DFT results

Ga2SbAs [Pmn21, orthorhombic] by r2SCAN => enthalpy of formation -0.32 eV atom⁻¹
B19 IrMo [Pmma, orthorhombic] by TPSS (remark: doubtful: it includes the strain energy of another functional's geometry) => enthalpy of formation -0.33 eV atom⁻¹
beta-quartz SiO2 by PBE => enthalpy of formation -2.80 eV atom⁻¹; vs experiment: SiO2 (alpha quartz, P3121): formation enthalpy = -910.94 kJ/mol
2H-CuInO2 [P63/mmc] by PBEsol => enthalpy of formation -1.19 eV atom⁻¹
PbMgO3 [Pm-3m, cubic] by MACE-MPA-0 (machine-learned potential) => enthalpy of formation -0.95 eV atom⁻¹
GaB3N2As2 [R3m, rhombohedral] by SCAN (remark: doubtful: it includes the strain energy of another functional's geometry) => enthalpy of formation -0.17 eV atom⁻¹
Zn2CdMgSe4 [P3m1, trigonal] by PBE => enthalpy of formation -0.80 eV atom⁻¹
B2 ZnAu by PBEsol => enthalpy of formation -0.22 eV atom⁻¹; vs experiment: formation enthalpy = -46.1 kJ/mol (298 K)
Sc3Al2N5 [Immm, orthorhombic] by PBE (remark: doubtful: it includes the strain energy of another functional's geometry) => enthalpy of formation -1.63 eV atom⁻¹
PbZrSr2O6 [P4/m, tetragonal] by PBEsol => enthalpy of formation -2.59 eV atom⁻¹
In3PAsSb [P3m1, trigonal] by PBE+D3 => enthalpy of formation -0.17 eV atom⁻¹
NaLiSbNbS6 [R3, rhombohedral] by PBEsol (remark: doubtful: it includes the strain energy of another functional's geometry) => enthalpy of formation -0.74 eV atom⁻¹
LaNaS2 [I41/amd, tetragonal] by PET-MAD-S 1.6 (machine-learned potential) => enthalpy of formation -2.19 eV atom⁻¹
SnReS2Se2 [P3m1] by PET-OMat-S (machine-learned potential) (remark: doubtful: it includes the strain energy of another functional's geometry) => enthalpy of formation -0.06 eV atom⁻¹
AgY6Li [P-6m2, hexagonal] by SevenNet-l3i5 (machine-learned potential) => enthalpy of formation 0.08 eV atom⁻¹
VTaC2 [P4/mmm, tetragonal] by PBEsol => enthalpy of formation -0.55 eV atom⁻¹
WTiSi4 [Cmmm, orthorhombic] by PBEsol => enthalpy of formation -0.50 eV atom⁻¹
SnNb2C MAX phase by r2SCAN => enthalpy of formation -0.52 eV atom⁻¹
In2Al2NSb3 [R3m] by PET-OMAD-S (machine-learned potential) => enthalpy of formation 0.09 eV atom⁻¹
CoPt3Si8 [Pmmm] by PBEsol => enthalpy of formation -0.54 eV atom⁻¹
CuIn2Cl3 [P-3m1, trigonal] by PBEsol => enthalpy of formation -0.58 eV atom⁻¹
Co3ZnN [Pm-3m] by MACE-MPA-0 (machine-learned potential) => enthalpy of formation -0.10 eV atom⁻¹
MoWS4, nanosheet by PBEsol => enthalpy of formation -0.95 eV atom⁻¹
PtNiCu2 [C2/m] by PET-OMat-S (machine-learned potential) => enthalpy of formation -0.10 eV atom⁻¹